- Y4Sb2PTe in P2/m, #10: r²SCAN+rVV10 nearest-neighbour Y–P distance 2.90 angstrom, nearest-neighbour Y–Sb distance 2.99 angstrom, nearest-neighbour Y–Te distance 3.06 angstrom
- K3Hg11 in Immm: DFT-r2SCAN distance between nearest mercury atoms 2.96 angstrom, nearest-neighbour K–Hg distance 3.54 angstrom
- Ti2Rh5GaB2 in P4/mbm: DFT-r2SCAN nearest-neighbour Rh–B distance 2.15 angstrom, nearest-neighbour Rh–Ga distance 2.56 angstrom, nearest-neighbour Ti–B distance 2.58 angstrom
- CoMnGaO4 in P4_122, #91: r²SCAN+U nearest-neighbour Mn–O distance 1.94 angstrom, nearest-neighbour Ga–O distance 1.95 angstrom, nearest-neighbour Co–O distance 1.97 angstrom
- Mg2CdZnS4 in I-42m, #121: DFT-r2SCAN nearest-neighbour Zn–S distance 2.35 angstrom, nearest-neighbour Mg–S distance 2.45 angstrom, nearest-neighbour Cd–S distance 2.55 angstrom
- TaMo2B4 in Immm, #71: DFT-r2SCAN distance between nearest boron atoms 1.81 angstrom, nearest-neighbour Mo–B distance 2.31 angstrom, nearest-neighbour Ta–B distance 2.40 angstrom
- CaCuO2 in P2_1/m, #11: r²SCAN+U nearest-neighbour Cu–O distance 1.87 angstrom, nearest-neighbour Ca–O distance 2.25 angstrom
- MoNi12Sn3 in P4/mmm, #123: DFT-r2SCAN nearest-neighbour Mo–Ni distance 2.51 angstrom, distance between nearest nickel atoms 2.51 angstrom, nearest-neighbour Ni–Sn distance 2.59 angstrom
- Cu5Zn8 in I-43m: DFT-r2SCAN nearest-neighbour Cu–Zn distance 2.50 angstrom
- Y5Co2Sb in Fmmm, #69: DFT-r2SCAN distance between nearest cobalt atoms 2.29 angstrom, nearest-neighbour Y–Co distance 2.83 angstrom, nearest-neighbour Y–Sb distance 3.22 angstrom
- Pt8Cu2Al in C2/m: DFT-r2SCAN nearest-neighbour Pt–Cu distance 2.65 angstrom, distance between nearest platinum atoms 2.68 angstrom, nearest-neighbour Pt–Al distance 2.69 angstrom
- FrVS3 in P-1, #2: r²SCAN+rVV10 distance between nearest sulfur atoms 2.13 angstrom, nearest-neighbour V–S distance 2.20 angstrom, nearest-neighbour Fr–S distance 3.42 angstrom